InGaZnO$_{4}$ with an amorphous structure, Ga atom (bonded to 4 O at 1.83 to 1.87 Å), melt-quench model no. 8, without defects; r2SCAN meta-GGA (remark: such values missed their lab check; a learned potential made the glass); C_Q (e²qQ/h) of ⁷¹Ga: 11.9 MHz; quadrupolar asymmetry parameter η$_{Q}$: 0.79